1. MnRhPtAl (F-43m): PBEsol ΔHf -0.65 eV atom⁻¹